DFT results

m-hafnia, complex of S incorporated on the O sublattice and a F interstitial defect, charge-state-specific ground-state geometry
functional: DD-r2SCAN
remark: not checked against measurements
lowest principal elastic dipole moment at charge +1 and EF = Ev (positive sign: defect expands the lattice): 9.8 eV
middle principal elastic dipole moment at charge +1, Fermi level at VBM (sign convention: positive expands the crystal): 20.8 eV
largest eigenvalue of the defect force-dipole tensor at charge +1, with the Fermi level at the valence band edge (positive when the defect expands the lattice): 26.1 eV